[DD-PBE0 on r²SCAN geometries] Sr atom inserted into amorphous Si₃N₄, charge state q = 0, arithmetic mean over cells (remark: not checked against measurements; a learned potential made the glass; the guest binds to a flaw of the glass in some cells; a lower path may be missing): migration barrier over 10 Å from the lowest-energy site = 6.44 eV
[r²SCAN+rVV10 on r²SCAN geometries] Ir atom inserted into amorphous SiO₂, charge state q = 0, arithmetic mean over cells (remark: not checked against measurements; a learned potential made the glass): migration barrier over 10 Å from the lowest-energy site = 2.08 eV
[r2SCAN] Ni atom inserted into amorphous Si₃N₄, charge state q = 0, arithmetic mean over cells (remark: not checked against measurements; a learned potential made the glass; charge or spin leaves the guest in some cells; the guest binds to a flaw of the glass in some cells): migration barrier over 10 Å from the lowest-energy site = 2.50 eV
[r2SCAN] isolated Ca atom dissolved in sp²-bonded a-BN, charge state q = 0, arithmetic mean over cells (remark: not checked against measurements; the glass is a bond-switching model; the guest binds to a flaw of the glass in some cells; a lower path may be missing): migration barrier over 10 Å from the lowest-energy site = 3.05 eV
[HSE06 on r²SCAN geometries] extra Rh atom in organosilicate glass (SiCOH) with one methyl group to each Si, charge state q = 0, arithmetic mean over cells (remark: not checked against measurements; the glass is a bond-switching model): migration barrier over 10 Å from the lowest-energy site = 1.16 eV
[r2SCAN] Zn atom inserted into amorphous MgAl₂O₄, charge state q = +2, arithmetic mean over cells (remark: not checked against measurements; a learned potential made the glass; a lower path may be missing): migration barrier over 10 Å from the lowest-energy site = 1.98 eV
[r2SCAN] interstitial Al atom in Si-rich hydrogenated amorphous silicon nitride (a-SiN:H) containing 13 at.% H, charge state q = +1, arithmetic mean over cells (remark: not checked against measurements; the glass is a bond-switching model): migration barrier over 10 Å from the lowest-energy site = 3.45 eV
[DD-PBE0 on r²SCAN geometries] Co atom inserted into amorphous HfO₂, charge state q = 0, arithmetic mean over cells (remark: not checked against measurements; a learned potential made the glass; a lower path may be missing): migration barrier over 10 Å from the lowest-energy site = 2.03 eV
[r2SCAN] Rh atom inserted into amorphous InGaZnO₄, charge state q = +2, arithmetic mean over cells (remark: not checked against measurements; a learned potential made the glass; charge or spin leaves the guest in some cells; a lower path may be missing): migration barrier over 10 Å from the lowest-energy site = 3.02 eV
[PBEsol on r²SCAN geometries] La_i in a-Si:H ([H] = 10 at.%), charge state q = +1, arithmetic mean over cells (remark: not checked against measurements; a learned potential made the glass; a saddle is unconfirmed; a lower path may be missing; may be too low, as a lower state was found): migration barrier over 10 Å from the lowest-energy site = 2.32 eV
[HSE06 on r²SCAN geometries] Al atom inserted into amorphous Ta₂O₅, charge state q = +3, arithmetic mean over cells (remark: not checked against measurements; a learned potential made the glass; a lower path may be missing): migration barrier over 10 Å from the lowest-energy site = 2.78 eV
[DD-PBE0 on r²SCAN geometries] added Li atom in a-SiCN:H (H content 39 at.%), charge state q = +1, arithmetic mean over cells (remark: not checked against measurements; the glass is a bond-switching model): migration barrier over 10 Å from the lowest-energy site = 1.16 eV